Computed values

Crystal; Symmetry; Case; Functional; Result
rhombohedral IrPd3Al4; R3, rhombohedral; Ga_Al center (next to 6 Al, 2 Ir and 5 Pd), 1/16 substitution; OFR2; DOS within ~0.4 eV of EF 0.385 states/eV per atom
tetragonal Ru2CuO6; P4_2/mnm, tetragonal; neutral Cu_Ru center, 36-atom simulation cell; r2SCAN+D3(BJ); DOS within ~0.4 eV of EF 0.568 states/eV per atom
tetragonal Y4GeSnSe2; I-4m2, tetragonal; neutral V_Ge center, 32-atom simulation cell; PBEsol; DOS within ~0.4 eV of EF 0.325 states/eV per atom
hexagonal SrCo2Al9; P6/mmm, hexagonal; -; SG4; DOS within ~0.4 eV of EF 0.215 states/eV per atom
monoclinic Sn2GeSi; C2/m, monoclinic; -; rMS-RPBEl; DOS within ~0.4 eV of EF 0.160 states/eV per atom
cubic Fe2CoSn; F-43m, cubic; -; PBEsol; "DOS within ~0.4 eV of EF 0.736 states/eV per atom; spin polarization near EF -23.22 %; maximum site-projected spin moment 2.727 μ_B"
hexagonal NbW3S6Se2; P-6m2, hexagonal; neutral Se_W center (site 2 of 2), 36-atom simulation cell; HSE06; DOS within ~0.4 eV of EF 0.217 states/eV per atom
HfZrNbVN4; P1; -; SOGGA; "DOS within ~0.4 eV of EF 0.312 states/eV per atom; ΔE_mix vs. Cm Hf2NbVN4 and Cm Zr2NbVN4 0.631 meV per atom"
antiperovskite MgCo3C; -; Li_Mg center, 1/8 substitution; optPBE-vdW; "DOS within ~0.4 eV of EF 0.935 states/eV per atom; spin polarization near EF -28.02 %; maximum site-projected spin moment 0.441 μ_B"
A15 Nb3Ir; -; Ir-site Bi, on 1 of 8 sublattice sites; optB86b-vdW; DOS within ~0.4 eV of EF 0.844 states/eV per atom
Hf2ZrNbS8; P3m1; N substituting for S (site 1 of 8), 1 in 24; vdW-DF2; DOS within ~0.4 eV of EF 0.312 states/eV per atom
rhombohedral La8SnSb3Te4; R-3m, rhombohedral; neutral V_La center (next to 3 Sb and 3 Te), 32-atom simulation cell; PBEsol; DOS within ~0.4 eV of EF 0.310 states/eV per atom
LaRh3B; Pm-3m; -; LDA; DOS within ~0.4 eV of EF 0.573 states/eV per atom
monoclinic Sc3Al5Ir4Co2Ni2; Pm, monoclinic; -; PBEsol; "DOS within ~0.4 eV of EF 0.488 states/eV per atom; spin polarization near EF 3.99 %; maximum site-projected spin moment 0.479 μ_B; ΔE_mix vs. R-3m Sc4Ir2CoNi and R-3m Al4Ir2CoNi -6.417 meV per atom"
tetragonal Sr4Nb3O10; I4/mmm, tetragonal; -; rev-vdW-DF2; DOS within ~0.4 eV of EF 0.251 states/eV per atom
La5Ir2Sn; Fmmm; Al substituting for Sn, 1 in 4; HSE06; DOS within ~0.4 eV of EF 0.800 states/eV per atom